orthorhombic Sr₄TiCoO₈ in Cmmm, no. 65; SOGGA; max. atomic spin moment ms 0.700 Bohr magnetons
monoclinic cobalt metaborate in C2/c, no. 15; DFT-PBEsol (remark: not the ground state); max. atomic spin moment ms 2.563 Bohr magnetons
rhombohedral AmBi in R3̄m, no. 166; DFT-PBEsol; max. atomic spin moment ms 6.327 Bohr magnetons
orthorhombic Rb₂Co₂NiS₄ in Fmmm, no. 69; DFT-HSE06; max. atomic spin moment ms 1.057 Bohr magnetons
rhombohedral HNiOF in R3m, no. 160; MGGAC; max. atomic spin moment ms 1.744 Bohr magnetons
VMnAl2 in F-43m, (110) surface, 12.4 Å film; DFT-HSE06 (remark: doubtful); max. atomic spin moment ms 3.811 Bohr magnetons
orthorhombic CsRbHgSn in Amm2, no. 38, point defect V(Hg)⁰, periodic cell with 32 atoms; DFT (LDA); max. atomic spin moment ms 0.000 Bohr magnetons
NiGaO₃, (001)-cut slab, thickness ≈ 9 Å, indexed as {0001} in the underlying hexagonal cell, Al substituted for the outermost Ga; DFT-PBEsol; max. atomic spin moment ms 1.397 Bohr magnetons